Simulation summary

Task: estimate the DFT (r2SCAN) result for triclinic Cd₅Hg₃SSeTe₆ in P1.
Answer: theoretical density 6.380 g/cm³, average nearest-neighbour interatomic distance 2.723 Å, unit-cell parameter a 6.405 Å, length of lattice vector b 9.102 Å, c lattice constant 9.109 Å and mean Cd–neighbor distance (4 nearest neighbors) 2.775 Å

Task: estimate the rVV10 result for Ge2STe in P21/m.
Answer: theoretical density 4.862 g/cm³, average nearest-neighbour interatomic distance 2.585 Å, unit-cell parameter a 4.502 Å, length of lattice vector b 4.031 Å, c lattice constant 11.67 Å and cell angle beta (conventional cell) 100.4 degrees

Task: estimate the DFT (PBEsol) result for cubic ordered Al₀.₇₅Ga₀.₂₅P in P4̄3m.
Answer: theoretical density 2.796 g/cm³, average nearest-neighbour interatomic distance 2.365 Å, unit-cell parameter a 5.463 Å, mean Ga–neighbor distance (4 nearest neighbors) 2.364 Å and mean Al–neighbor distance (4 nearest neighbors) 2.366 Å

Q: What does DFT (PBE) give for tetragonal ordered Cd₀.₅Hg₀.₅Se in P4̄m2?
A: The theoretical density is 6.445 g/cm³, the average nearest-neighbour interatomic distance is 2.695 Å, the mean Hg–neighbor distance (4 nearest neighbors) is 2.713 Å and the mean Cd–neighbor distance (4 nearest neighbors) is 2.689 Å.

Q: What does DFT (PBEsol) give for rhombohedral Mg₂TiSnO₆ in R3?
A: The theoretical density is 4.794 g/cm³, the average nearest-neighbour interatomic distance is 1.974 Å, the unit-cell parameter a is 5.171 Å, the c lattice constant is 13.96 Å, the mean Sn–neighbor distance (6 nearest neighbors) is 2.087 Å and the mean Ti–neighbor distance (6 nearest neighbors) is 1.989 Å.

Task: estimate the DFT (PBEsol) result for monoclinic Mg₂SnSiN₄ in Pc.
Answer: theoretical density 4.266 g/cm³, average nearest-neighbour interatomic distance 1.905 Å, unit-cell parameter a 5.242 Å, length of lattice vector b 6.735 Å, c lattice constant 5.544 Å and cell angle beta (conventional cell) 90.00 degrees

Task: estimate the DFT (PBEsol) result for cubic Al₃BN₄ in P4̄3m.
Answer: theoretical density 3.322 g/cm³, average nearest-neighbour interatomic distance 1.735 Å, unit-cell parameter a 4.196 Å, mean B–neighbor distance (4 nearest neighbors) 1.649 Å and mean Al–neighbor distance (4 nearest neighbors) 1.879 Å

Q: What does DFT (PBE) give for rhombohedral ordered AlP₀.₅Sb₀.₅ in R3m?
A: The theoretical density is 3.402 g/cm³, the average nearest-neighbour interatomic distance is 2.468 Å and the mean P–neighbor distance (4 nearest neighbors) is 2.462 Å.

Q: What does DFT (PBEsol) give for cubic Li₃AgF₄ in Im3̄m?
A: The theoretical density is 4.146 g/cm³, the average nearest-neighbour interatomic distance is 2.370 Å, the unit-cell parameter a is 5.473 Å, the mean Ag–neighbor distance (8 nearest neighbors) is 2.370 Å and the mean Li–neighbor distance (8 nearest neighbors) is 2.370 Å.

Q: What does DFT (PBEsol) give for rhombohedral YScO₃ in R3̄?
A: The theoretical density is 4.699 g/cm³, the average nearest-neighbour interatomic distance is 2.104 Å, the unit-cell parameter a is 5.522 Å, the c lattice constant is 14.60 Å and the mean Sc–neighbor distance (6 nearest neighbors) is 2.133 Å.
When YScO3 (perovskite, Pnma) is measured, the density is 4.931 g/cm³ (from unit-cell volume).

Task: estimate the DFT (PBEsol) result for monoclinic Ir₂PdNiGe₄ in Pm.
Answer: theoretical density 11.62 g/cm³, average nearest-neighbour interatomic distance 2.428 Å, unit-cell parameter a 5.489 Å, length of lattice vector b 3.588 Å, c lattice constant 6.095 Å and cell angle beta (conventional cell) 90.30 degrees

Task: estimate the DFT (PBEsol) result for orthorhombic MgCdZn₂Ge₂O₈ in Imm2.
Answer: theoretical density 5.775 g/cm³, average nearest-neighbour interatomic distance 1.949 Å, unit-cell parameter a 5.934 Å, length of lattice vector b 5.997 Å, c lattice constant 8.737 Å and mean Cd–neighbor distance (4 nearest neighbors) 2.109 Å